First-principles data

Ti5NbN6 in P-3m1, no. 164 by GFN1-xTB (tight binding) -> B0 237 GPa
MgZn4S5 in I-4, (100) surface, 4.3 Å film by DFT-PBEsol -> E_vac − E_CBM 4.21 eV
ordered AlAs0.5P0.5 in P-4m2, no. 115 by DFT-PBE (remark: doubtful) -> static k value 11.0
Cu2NI in I-4m2, neutral N vacancy, 36-atom cell by DFT (LDA) -> density of states within about 0.4 eV of the Fermi energy 0.641 states/eV per atom
Mg2ZnO3 in Immm, no. 71, neutral Zn monovacancy (V_Zn), +1.5% biaxial strain in the (001) plane (cubic {110}), 30-atom supercell, referenced to the pure elements by DFT-PBEsol -> E_form 4.88 eV
aktashite (Cu6Hg3As4S12) by PBEsol+D3(BJ) -> computed energy gap between occupied and unoccupied states 0.174 eV
(010)-oriented GaAl2N3 surface in Imm2, no. 44, slab thickness = 18.7 Å by BLYP -> E_vac − E_CBM 2.98 eV
tetragonal GeO2, neutral H interstitial defect (H_i), supercell size: 24 atoms, chemical potential limit: Ge-rich by PET-OMat-S (machine-learned potential) -> E_form 0.90 eV